First-principles data

With TASK, we obtain for an O vacancy with added 2 H near the interface of SiO2 on Si(001) (model 3) (0.4 Å into the amorphous SiO2 from interface 1) (remark: one site in one model; one charge is only metastable; the same calculation in HSE06 missed its lab check) a +2/0 CTL with respect to the VBM of Si of -0.97 eV.